First-principles data

rigid-ion Morse (force field) run on Zn2MgO3 (C2/m), under biaxial strain of -1.5% in the (001) plane finished: total energy per atom referenced to zero strain = 5.071 meV/atom, mean in-plane stress (negative in compression) = -6.044 GPa
PET-OMAD-S (machine-learned potential) run on TiTaAl4 (Amm2), +1% biaxial strain in the (010) plane finished: total energy per atom referenced to zero strain = 2.122 meV/atom, mean in-plane stress (negative in compression) = 1.988 GPa
GGA-PBE run on RbCs3Cl4 (Cmmm), uniaxial strain ε = +1% along [010] finished: total energy per atom referenced to zero strain = 0.112 meV/atom, longitudinal stress in uniaxial tension (+) or compression (−) = 0.324 GPa
PET-OMAD-S (machine-learned potential) run on ZnCo6GeC2 (P4/mmm), under biaxial strain of +0.8% in the (001) plane finished: total energy per atom referenced to zero strain = 1.882 meV/atom, mean in-plane stress (negative in compression) = 3.709 GPa
MACE-MPA-0 (machine-learned potential) run on Cu2CoTi (Pmmm), uniaxial strain ε = -0.75% along [100] finished: total energy per atom referenced to zero strain = 0.224 meV/atom, longitudinal stress in uniaxial tension (+) or compression (−) = -0.762 GPa
GGA-PBEsol run on YGaIn2N4 (Pm), [001] axis strained by +2%, remaining dimensions unchanged finished: total energy per atom referenced to zero strain = 3.748 meV/atom, longitudinal stress in uniaxial tension (+) or compression (−) = 4.442 GPa
MACE-MPA-0+D3(BJ) (machine-learned potential) run on Mo2SSe3 (P-6m2), under biaxial strain of -1% in the (0001) plane finished: total energy per atom referenced to zero strain = 3.090 meV/atom, mean in-plane stress (negative in compression) = -2.586 GPa
r²SCAN run on WSSe, 2D form, biaxial strain ε∥ = -1.2% finished: total energy per atom referenced to zero strain = 4.999 meV/atom, mean in-plane stress (σxx + σyy)/2 (negative in compression) = -2.173 N/m
PET-MAD-S 1.6 (machine-learned potential) run on Mo4SSeTe6, 2D form, biaxial strain ε∥ = +3% finished: total energy per atom referenced to zero strain = 17.44 meV/atom, mean in-plane stress (σxx + σyy)/2 (negative in compression) = 4.881 N/m
SevenNet-0 (machine-learned potential) run on NiCo4Fe (P3m1), under biaxial strain of +0.5% in the (0001) plane finished: total energy per atom referenced to zero strain = 0.422 meV/atom, mean in-plane stress (negative in compression) = 1.237 GPa
optB88-vdW run on SnPbTe2 (Pmma), under biaxial strain of -1% in the (001) plane finished: total energy per atom referenced to zero strain = 1.144 meV/atom, mean in-plane stress (negative in compression) = -0.564 GPa
PET-MAD-S 1.6 (machine-learned potential) run on GaInS2, 2D form, biaxial strain ε∥ = -1% finished: total energy per atom referenced to zero strain = 1.842 meV/atom, mean in-plane stress (σxx + σyy)/2 (negative in compression) = -1.002 N/m
PET-OMat-S (machine-learned potential) run on AlCuCl4 (P-42c), +4.5% shear, axes [001] and [110] finished: total energy per atom referenced to zero strain = 1.685 meV/atom, shear stress = 0.446 GPa
GGA-PBE run on Ti2InCN2 (Cm), +1% uniaxial strain along [100] finished: total energy per atom referenced to zero strain = 0.333 meV/atom, longitudinal stress in uniaxial tension (+) or compression (−) = 1.210 GPa
PET-MAD-S 1.6 (machine-learned potential) run on α-B, ε_biax = -2.4% in the (10-10) plane, all other strains zero finished: total energy per atom referenced to zero strain = 13.39 meV/atom, mean in-plane stress (negative in compression) = -12.97 GPa
GGA-PBEsol run on Ge7Si3 (R3m), uniaxial strain ε = -2% along [11-20] finished: total energy per atom referenced to zero strain = 3.862 meV/atom, longitudinal stress in uniaxial tension (+) or compression (−) = -2.829 GPa
HSEsol run on GeSiN2O (P2_1), under biaxial strain of +1.5% in the (100) plane (remark: doubtful: it includes the strain energy of another functional's geometry) finished: total energy per atom referenced to zero strain = 10.87 meV/atom
SevenNet-0 (machine-learned potential) run on Pt3PdSi4 (Pm), +2.4% biaxial strain in the (100) plane, other dimensions held finished: total energy per atom referenced to zero strain = 18.28 meV/atom, mean in-plane stress (negative in compression) = 7.463 GPa
GGA-PBEsol run on AlZnScO4 (R3m), under biaxial strain of +1% in the (0001) plane finished: total energy per atom referenced to zero strain = 1.859 meV/atom, mean in-plane stress (negative in compression) = 2.951 GPa
GGA-PBE run on CdHgS2 (R3m), +0.5% uniaxial strain along [11-20] finished: total energy per atom referenced to zero strain = 0.097 meV/atom, longitudinal stress in uniaxial tension (+) or compression (−) = 0.235 GPa
GGA-PBEsol run on Ag3BO3 (R32), uniaxial strain ε = +1.2% along [0001] finished: total energy per atom referenced to zero strain = 0.148 meV/atom, longitudinal stress in uniaxial tension (+) or compression (−) = 0.506 GPa
PET-OMat-S (machine-learned potential) run on SbNbSe4, sheet, +3% biaxial strain in its plane finished: total energy per atom referenced to zero strain = 14.99 meV/atom, mean in-plane stress (σxx + σyy)/2 (negative in compression) = 1.757 N/m
GGA-PBE run on NiOs3Sb3As5 (Pm), under biaxial strain of -3% in the (001) plane finished: total energy per atom referenced to zero strain = 31.46 meV/atom, mean in-plane stress (negative in compression) = -9.350 GPa
PET-MAD-S 1.6 (machine-learned potential) run on PdPtIr2Si4 (Pm), ε_biax = -3.6% in the (001) plane, all other strains zero finished: total energy per atom referenced to zero strain = 55.77 meV/atom, mean in-plane stress (negative in compression) = -18.75 GPa
PET-MAD-S 1.6 (machine-learned potential) run on MoW (Imma), uniaxial strain ε = +2.4% along [010] finished: total energy per atom referenced to zero strain = 7.593 meV/atom, longitudinal stress in uniaxial tension (+) or compression (−) = 6.413 GPa
PET-MAD-S 1.6 (machine-learned potential) run on γ-Nb4N3 (I4/mmm), +2.4% shear, axes [110] and [001] finished: total energy per atom referenced to zero strain = 0.599 meV/atom, shear stress = 1.167 GPa
MACE-MPA-0 (machine-learned potential) run on ZrCu (Cm), under biaxial strain of -3% in the (010) plane finished: total energy per atom referenced to zero strain = 12.36 meV/atom, mean in-plane stress (negative in compression) = -3.940 GPa
MACE-MPA-0 (machine-learned potential) run on TiNI, 2D form, uniaxial strain εxx = +1%, x ∥ shortest lattice vector finished: total energy per atom referenced to zero strain = 0.713 meV/atom, uniaxial stress (tension positive) = 0.979 N/m
bond-order (force field) run on ZnCdTe2 (P3m1), under biaxial strain of +3% in the (0001) plane finished: total energy per atom referenced to zero strain = 14.92 meV/atom, mean in-plane stress (negative in compression) = 2.472 GPa
non-SCC DFTB (tight binding) run on low quartz (SiO2), uniaxial strain ε = +0.75% along [0001] finished: total energy per atom referenced to zero strain = 0.147 meV/atom, longitudinal stress in uniaxial tension (+) or compression (−) = 0.509 GPa
Stillinger-Weber (force field) run on Zn4S2SeTe (P3m1), uniaxial strain ε = +4.5% along [0001] finished: total energy per atom referenced to zero strain = 12.70 meV/atom, longitudinal stress in uniaxial tension (+) or compression (−) = 3.829 GPa
r²SCAN run on Bi3Eu (P4/mmm), under biaxial strain of -1.5% in the (001) plane (remark: doubtful: the k-mesh, or the interpolation on it, may be too coarse) finished: total energy per atom referenced to zero strain = 1.679 meV/atom, mean in-plane stress (negative in compression) = -0.740 GPa